## H interstitial near the interfaces of a ZrO2/SiO2/Si(001) gate stack, 1.4 Å into the amorphous ZrO2 from interface 3, the second SiO2/ZrO2 interface, bound to 1 oxygen atoms in charge +1, to 2 zirconium atoms in charge -1
DFT-HSE06 results
remark: one site in one model; not converged with the cell's size; this method missed its lab check; includes rebonding
offset ΔQ of the potential energy minima in the configuration coordinate diagram, +1/-1: 16.3 amu^½ Å

## 2H-aluminum nitride, vanadium dopant on an Al site, net magnetization 1 μB (q = +1), 2 μB (q = 0)
DFT-r2SCAN results
generalized coordinate change ΔQ, charge states +1/0: 0.84 amu^½ Å
largest atomic displacement between the +1 and 0 charge states: 0.09 Å

## an O vacancy near the interface of Al2O3 on Si(001), 5.3 Å into the amorphous Al2O3 from interface 2, the lower (001) face of Si against Al2O3, at a site bonded to 3 Al
DFT-HSE06 results
remark: one site in one model; includes a wider rearrangement of the stack; not converged with the cell's size; a lower structure may be missing; this method missed its lab check; includes rebonding
offset ΔQ of the potential energy minima in the configuration coordinate diagram, +2/0: 15.2 amu^½ Å

## O_i near the SiO2/Si0.75Ge0.25(001) interface, Si0.75Ge0.25 strained to Si, 0.1 Å inside the Si0.75Ge0.25 from interface no. 1, bonded to 2 Si for the 0 charge state, to 2 Si for the -2 charge state
DFT-HSE06 results
remark: one site in one model; a metastable level; its rebonding leaves an atom further out short of a bond; this method missed its lab check
offset ΔQ of the potential energy minima in the configuration coordinate diagram, -1/-2: 2.6 amu^½ Å

## cubic zinc telluride, H at an interstitial site, net magnetization 0 μB (q = +1), 1 μB (q = 0)
HISS results
remark: one charge is never the lowest (negative U)
generalized coordinate change ΔQ, charge states +1/0: 4.21 amu^½ Å
largest atomic displacement between the +1 and 0 charge states: 0.34 Å

## substitutional Si on an Ga site near the amorphous Al2O3/amorphous InGaZnO4 interface, interface 2, depth 0.3 Å into a-InGaZnO4, 5 oxygen neighbors
DFT-HSE06 results
remark: one site in one model; a metastable level; involves a charge at which the stack's own anions bond to each other; not converged with the cell's size; an unsure charge correction; this method missed its lab check; includes rebonding
offset ΔQ of the potential energy minima in the configuration coordinate diagram, +3/+2: 17.5 amu^½ Å

## monoclinic ZrO2 [P21/c], Y on Zr's site, net spin 1 μB at charge 0 and 0 μB at charge -1
DD-r2SCAN results
remark: the same atoms are lower as another defect
generalized coordinate change ΔQ, charge states 0/-1: 2.74 amu^½ Å
largest atomic displacement between the 0 and -1 charge states: 0.18 Å

## interstitial O atom in the vicinity of the a-ZrO2/a-Al2O3 interface, d = 2.7 Å from interface 1 (a-Al2O3 side), Al_1O_1 neighbour shell at q = +2, Al_2Zr_1 at q = -2
DFT-HSE06 results
remark: one site in one model; this method missed its lab check; includes rebonding
offset ΔQ of the potential energy minima in the configuration coordinate diagram, +2/0: 13.4 amu^½ Å

## wurtzite gallium(III) nitride [No. 186], Zn dopant on a Ga site adjacent to a Cd dopant on a Ga site, total spin moment of 1 μB in the -1 charge state and 0 μB in the -2 charge state, with a metastable structure in the -2 charge state
DFT-HSE06 results
remark: the pair isn't bound at some charges
generalized coordinate change ΔQ, charge states -1/-2: 1.31 amu^½ Å
largest atomic displacement between the -1 and -2 charge states: 0.07 Å

## polar orthorhombic hafnium dioxide [No. 29], C dopant on an O site, O site with 4 Hf ligands, mean bond length 2.18 Å, net spin moment 0 μB when the charge is +4 and 1 μB when it is +3, metastable geometry at charge +4
DFT-HSE06 results
remark: it has rearranged away from the named sites
generalized coordinate change ΔQ, charge states +4/+3: 3.56 amu^½ Å
largest atomic displacement between the +4 and +3 charge states: 0.21 Å

## 4H-silicon carbide [No. 186], P dopant on a C site adjacent to an As dopant on a Si site, hk configuration, C(h) and Si(k) sites, total magnetic moment 1 μ_B for q = +1 and 0 μ_B for q = 0
HISS results
remark: one charge is never the lowest (negative U); the same atoms are lower as another defect
generalized coordinate change ΔQ, charge states +1/0: 2.29 amu^½ Å
largest atomic displacement between the +1 and 0 charge states: 0.25 Å

## sapphire (aluminium oxide), In dopant on an Al site, net magnetization 0 μB (q = 0), 1 μB (q = -1)
DD-r2SCAN results
remark: one charge is never the lowest (negative U)
generalized coordinate change ΔQ, charge states 0/-1: 2.65 amu^½ Å
largest atomic displacement between the 0 and -1 charge states: 0.20 Å

## S-on-O substitution near the interface between an amorphous HfO2 overlayer and a MoS2 monolayer, interface 2, depth 1.4 Å into a-HfO2, 3 hafnium neighbors
HSE06+D3(BJ) results
remark: one site in one model; one charge is only metastable; includes a wider rearrangement of the stack; this method missed its lab check; includes rebonding
offset ΔQ of the potential energy minima in the configuration coordinate diagram, +2/+1: 21.3 amu^½ Å

## cubic boron arsenide, Sb dopant on a B site, net magnetization 0 μB (q = +2), 1 μB (q = +1)
DFT-r2SCAN results
generalized coordinate change ΔQ, charge states +2/+1: 0.76 amu^½ Å
largest atomic displacement between the +2 and +1 charge states: 0.04 Å

## MgO [Fm-3m], Hf on Mg's site, net spin 1 μB at charge +1 and 2 μB at charge 0
DD-r2SCAN results
generalized coordinate change ΔQ, charge states +1/0: 1.31 amu^½ Å
largest atomic displacement between the +1 and 0 charge states: 0.11 Å

## bixbyite indium sesquioxide [No. 206], Re dopant on an In site, In site with 6 O ligands, mean bond length 2.18 Å, net spin moment 2 μB when the charge is +2 and 3 μB when it is +1, metastable geometry at charge +2
DFT-HSE06 results
generalized coordinate change ΔQ, charge states +2/+1: 1.67 amu^½ Å
largest atomic displacement between the +2 and +1 charge states: 0.13 Å